SiH<sub>3</sub> on CoSi<sub>2</sub>(111), Si termination, precovered with 2.7 (Cp) per nm², lateral cell area: 1.49 nm² / r²SCAN+rVV10//rev-vdW-DF2 (remark: the same calculation in rev-vdW-DF2 missed its lab check on clean surfaces; the search may have missed a lower arrangement of the layer) / reaction energy of formation from gaseous SiH<sub>4</sub> and gaseous H<sub>2</sub> -0.51 eV
α-cristobalite SiO<sub>2</sub>(101) surface with 4.9 single silanol groups per nm², band of the bend of OH bonded to Hf and Si (one mode per cell) at the reacting site after the step O-HfCl3* + HCOOH → O-HfCl2(O2CH)* + HCl (earlier: HfCl4 binds at O-H and loses Cl as HCl), A<sub>cell</sub> = 1.6 nm² / r²SCAN+rVV10 (remark: not checked against measurements; the product may have lower forms) / IR intensity per cell with the field normal to the surface 130 km/mol